Simulation summary

* Ca3LaAl8 [No. 160]: DFT (r2SCAN) lattice parameter along the a axis 5.680 Å, c-axis length 27.75 Å
* Hf5MoFe4 [P4/mmm]: PBEsol+DMFT largest screened d-shell local moment in the paramagnetic phase 0.198 μ_B, largest equal-time local magnetic moment of any d shell 1.771 μ_B, QP mass enhancement 1.279
* (100) Zr2InAl surface [No. 119], thickness t = 4.1 Å: TM (remark: doubtful: it includes the strain energy of another functional's geometry) surface energy σ 1.8 J/m^2
* AuCrTe2 [R-3m], (10-10) surface, 5.7 Å film: DFT (r2SCAN) surface energy σ 0.5 J/m^2
* FeBiSbF8 [No. 8]: DFT (r2SCAN) mean atomic volume 15 Å³ per atom
* Ga2AlB2As5 [Cm], (010) surface, 5.6 Å film: hybrid DFT (HSE06) mean nearest-neighbor separation 2.210 Å, distance between the top and bottom atomic planes of the slab 4.602 Å, minimum distance between any two atoms 2.014 Å
* xifengite (Fe5Si3), Fe-site Ir (8-fold site), 1 in every 20 substituted: DFT (r2SCAN) (remark: doubtful: the cells may differ in a second way, such as a distortion that only some of them made, so their differences needn't come from the stated change) electronic density of states near the Fermi level (within about 0.4 eV) 0.661 states/eV per atom, spin polarisation in the vicinity of the Fermi level -59.52 %, cell spin magnetic moment 36.06 μ_B, maximum site-projected spin moment 2.340 μ_B
* (101) V8Mo surface [No. 139], thickness t = 11.3 Å: DFT (PBEsol) electronic density of states near the Fermi level (within about 0.2 eV) 1.343 states/eV per atom
* Ni5Cu [No. 123]: hybrid DFT (HSE06) (remark: doubtful: the cells may be in different spin or electronic states, so their differences needn't come from the stated change) net magnetization 0.6 μB per atom
* Au2Ag3, film, in (0001) orientation,, film thickness ~12 Å, {111}-oriented with respect to the parent cubic axes, Li in place of the outermost Ag: DFT (PBEsol) theoretical band gap E_g 0.0 eV
* PdSe6I2 [No. 2], freestanding sheet, 3-layer: HSE06+D3 mean nearest-neighbor separation 2.412 Å, thickness between the outermost atoms 17.64 Å, average layer-to-layer distance 6.746 Å
* BiAlTe3 [No. 11]: r²SCAN+D3(BJ)-ATM theoretical band gap E_g 0.4 eV
* Ca6AuZn5 [C2/m], Al substituting for Zn (next to 8 Ca), 1 in 15: HSE12s electronic density of states near the Fermi level (within about 0.4 eV) 0.526 states/eV per atom
* LaRuSi2 [P21/m], Y substituting for La, 1 in 8: rev-vdW-DF2 (remark: doubtful: it includes the strain energy of another functional's geometry) substitution energy 0.0 eV
* (001) VW2 surface [No. 139], thickness t = 4.6 Å: DFT (PBEsol) electronic density of states near the Fermi level (within about 0.2 eV) 1.484 states/eV per atom
* Ba2HoTaO6 [I4/m]: DFT (PBEsol) net magnetization 0.4 μB per atom
* (101) SrNi2Ge2 surface [No. 139], thickness t = 15.3 Å: DFT (r2SCAN) work function Φ 4.3 eV
* SrY2Ag2Al7 [No. 12], neutral Ag vacancy, 36-site supercell: DFT (PBEsol) electronic density of states near the Fermi level (within about 0.4 eV) 0.445 states/eV per atom
* Ta2Ru3Pd3 [Pmmm], Ni substituting for Pd (next to 2 Pd, 6 Ru and 4 Ta), 1 in 12: PET-OMat-S (machine-learned potential) substitution energy 0.1 eV
* NiSiP2 [No. 156], Si-site Ga, 1 in every 9 substituted: DFT (LDA) (remark: doubtful: it includes the strain energy of another functional's geometry) substitution energy 0.2 eV
* (010) Mg2Cd2S3Se surface [No. 8], thickness t = 10.3 Å: r²SCAN+D3(BJ)-ATM theoretical E_g^dir 2.733 eV
* La6Sn3N2 [No. 139]: SevenNet-0 (machine-learned potential) mean atomic volume 30 Å³ per atom
* NaAgF6 [No. 148], Na-site Mg, 1 in every 4 substituted: WC (remark: doubtful: it includes the strain energy of another functional's geometry) substitution energy -3.4 eV
* Ta4WTe10 [No. 8], neutral Ta vacancy (site 4 of 4), 45-atom supercell, referenced to the pure elements: MACE-MPA-0 (machine-learned potential) (remark: doubtful: it includes the strain energy of another functional's geometry) E_f 2.0 eV
* (010) Mg2Y3Au3Zn surface [No. 38], thickness t = 19.5 Å: BEEF-vdW (remark: doubtful: it includes the strain energy of another functional's geometry) surface energy σ 1.3 J/m^2
* BaFe2Al9 [No. 191], neutral Al vacancy (10-fold site), 24-atom supercell, referenced to the pure elements: DFT (r2SCAN) E_f 2.1 eV
* Mg3Ga2Si3N8 [P-4], neutral Ga vacancy (site 1 of 2), 32-atom cell, from the pure elements: hybrid DFT (HSE06) (remark: doubtful: it includes the strain energy of another functional's geometry) E_f 8.0 eV
* Cs2KCuF6 double perovskite, F-site S, 1 in every 24 substituted: r²SCAN+D4 cell spin magnetic moment 9 μ_B, maximum site-projected spin moment 1.223 μ_B
* MnBi2GeS6 [No. 146], neutral Mn on the Bi site (site 2 of 2), 30-site supercell: DFT (LDA) (remark: not the ground state; doubtful: the moment doesn't fit the electron count, so bands are partly filled on this k-mesh) cell spin magnetic moment 14.22 μ_B, maximum site-projected spin moment 3.809 μ_B
* PtPdNi2 [No. 123], neutral Pd vacancy, 32-site supercell: DFT (r2SCAN) (remark: doubtful) cell spin magnetic moment 18.79 μ_B
* Zr3SnN [Cmcm]: DFT (PBEsol) electronic density of states near the Fermi level (within about 0.4 eV) 0.506 states/eV per atom
* La2CoGe2 [C2/m], neutral Co-on-Ge antisite (9-fold site), 30-atom cell, from the pure elements: hybrid DFT (HSE06) (remark: doubtful: it includes the strain energy of another functional's geometry) E_f -3.0 eV